Computed values

- h-BN [P63/mmc, #194], +2% axial strain along [11-20] at fixed cross-section: HSE06@PBE calculated band gap 4.73 eV; vs expt.: unstrained BN (hexagonal, P63/mmc): band gap 6.4 eV (approximate)